Simulation summary

r²SCAN gives BeHCl (space group P212121) an energy relative to competing phases of 17 meV per atom.

G0W0@r²SCAN predicts that Rb$_{4}$Au$_{3}$Br (space group Im$\bar{3}$m) (start: r²SCAN) has a min. E$_{g}$^dir (G0W0, r2SCAN start) of 2.76 eV and a ΔE$_{g}$ (direct minus fundamental, G0W0 from r²SCAN) of 0.00 eV.

Boltzmann equation in PET-MAD, on a structure that the potential relaxed and DFT didn't gives SrZn$_{2}$As$_{2}$ (space group P$\bar{3}$m1) (temperature: 300, grain: 50) an average lattice thermal conductivity at 300 K from the Boltzmann transport equation with a machine-learned potential of 4.71 W/m·K, a κ$_{L}$ along the highest-κ$_{L}$ direction (BTE, MLIP, 300 K) of 5.23 W/m·K, a smallest eigenvalue of κ$_{lat}$ (ML potential, phonon BTE, T = 300 K) of 3.68 W/m·K, a ratio of κ$_{L}$ along the most conductive direction to that along the least conductive at 300 K (Boltzmann transport, ML interatomic potential) of 1.42, a Tr(κ$_{L}$)/3 of the isotope-pure crystal at 300 K from the phonon Boltzmann equation with an ML interatomic potential of 4.75 W/m·K and a mean relative phonon linewidth at 300 K (BTE, machine-learning potential) of 2.4 %.

r²SCAN+rVV10 gives Mg$_{2}$PdIn (space group P4/mmm) an atomic volume of 18.3 Å^3/atom.

r²SCAN+rVV10 predicts that CaMnSn (space group P4/nmm) has a net spin moment of 0.00 μB/atom.

r²SCAN+rVV10 predicts that selenium(IV) oxide (space group P2$_{1}$2$_{1}$2$_{1}$) has a ΔH$_{f}$ of -0.73 eV atom⁻¹. Experimentally, SeO2 (P42/mbc) has a formation enthalpy of -230 kJ/mol (298 K).

r²SCAN+rVV10, for the best-conducting or the mean polarisation predicts that KCu$_{4}$As (space group Cmcm) has a lowest plasmon energy ħω_p (highest-conductivity or averaged polarization) of 12.74 eV.

r²SCAN+rVV10 predicts that ThZrN$_{2}$I$_{2}$ (space group Pmmn) has a DOS effective mass of electrons m$_{de}$ of 0.75 m0, a lightest principal electron mass of 0.27 m0, an interband spacing to the next-higher band at the electron band edge of 1.71 eV, a hole DOS mass of 4.08 m0, a lowest hole effective mass in any crystal direction of 0.72 m0 and a VB1–VB2 splitting at the VBM of 0.92 eV.

HSE gives CrSiSe$_{3}$ (space group P312) a calculated band gap E$_{g}$ of 0.00 eV.

r²SCAN gives Sr$_{2}$Mg$_{3}$Al (space group R$\bar{3}$m) a density of 2.62 g cm⁻³, an energy relative to competing phases of 30 meV per atom, an atomization energy per atom of 2.18 eV atom⁻¹ and an electronic density of states at the Fermi level N(E$_{F}$) of 0.67 per eV per atom.

r²SCAN predicts that XeIBr (space group P2$_{1}$/c) has a calculated band gap E$_{g}$ of 1.66 eV.

r²SCAN predicts that La$_{2}$FePdO$_{6}$ (space group C2/m) (remark: the magnetic order is undecided) has a largest local moment of 3.67 μ_B, a μ$_{0M}$ of 0.37 T and a FM stabilisation energy against the most favourable competing order of 0.0 meV per magnetic atom.

HSE gives BiSbCl$_{4}$ (space group I4) a calculated band gap E$_{g}$ of 0.75 eV.

r²SCAN+rVV10 gives ordered Cs$_{0.5}$Na$_{0.5}$F (space group Fm$\bar{3}$m) a calculated band gap E$_{g}$ of 6.11 eV.

r²SCAN+rVV10 gives KCuHfS3 (space group Cmcm) a net spin moment of 0.00 μB/atom.

the Wannier-Mott model (on r²SCAN's masses and permittivity) gives MoTe4I (space group P-1) a Wannier-Mott exciton radius of 19.6 Å and a Wannier–Mott exciton Rydberg energy Ry* of 0.031 eV.

r²SCAN+D4 predicts that LiBiO$_{2}$ (space group Ibam) (remark: or more) has a largest principal value of the conduction-band effective mass tensor of 50 m0.

r²SCAN+rVV10 predicts that Lu$_{2}$OsCF$_{2}$ (space group Immm) has an optical transmission window width above the lowest-energy plasmon of 0.00 eV, a width of the hyperbolic energy window of 1.38 eV, a C* of 5, a lightness in CIE L*a*b* colour space of 67, an a* value of -5 and a yellowness (b*) of 0.00.

GGA-PBE predicts that MgPt$_{2}$ZnH (space group P4/mmm) has a net spin moment of 0.00 μB/atom.

GGA-PBEsol gives tricalcium tungstate (space group R3) a calculated smallest direct gap of 3.59 eV.

G0W0 with the Wannier-Mott model (from r²SCAN) predicts that baddeleyite-type niobium oxynitride (space group P2$_{1}$/c) has a lowest G₀W₀-BSE excitation energy at Q = 0 of 2.57 eV.

r²SCAN, for the best-conducting or the mean polarisation predicts that MgCu2-type YPt$_{2}$ has a lowest plasmon energy ħω_p (highest-conductivity or averaged polarization) of 12.03 eV.

r²SCAN+rVV10 gives ordered SrI$_{0.5}$Cl$_{1.5}$ (space group Pn$\bar{3}$m) a density of 3.53 g cm⁻³, an energy relative to competing phases of 131 meV per atom and an atomization energy per atom of 4.12 eV atom⁻¹.

HSE predicts that half-Heusler ThRhSb has a calculated smallest direct gap of 1.65 eV.